| Formula | Symmetry | Theory | V/N [Å3/atom] |
|---|---|---|---|
| tetragonal BeAg2SnSe4 | I-4 | PET-OMat-S (machine-learned potential) | 25.2 |
| BaCuS2 | P4/mmm | SevenNet-0 (machine-learned potential) | 24.7 |
| tetragonal Hf4MnRh3 | P4/mmm | DFT-PBEsol | 16.4 |
| tetragonal Ga2SiS | I-42d | DFT (r2SCAN) | 21.5 |
| orthorhombic Cu3VS2Te2 | Cmm2 | DFT-PBEsol | 21.5 |
| hexagonal ordered Zr6IrTe0.5Se1.5 | P-6 | PET-OMat-S (machine-learned potential) | 20.6 |
| orthorhombic Ca2Co3O5 | Cmmm | MACE-MPA-0 (machine-learned potential) | 12.4 |
| monoclinic Bi3Te4 | C2/m | rev-vdW-DF2 | 34.5 |
| trigonal Co2Al3 | P-3m1 | PET-OMat-S (machine-learned potential) | 13.7 |
| tetragonal Y2ScIn2 | P4/mbm | DFT (r2SCAN) | 27.4 |
| orthorhombic ordered HgS0.5Se0.25Te0.25 | Amm2 | Stillinger-Weber (force field) | 27.8 |
| Sc2ZnGa | Fm-3m | DFT-PBEsol | 18.0 |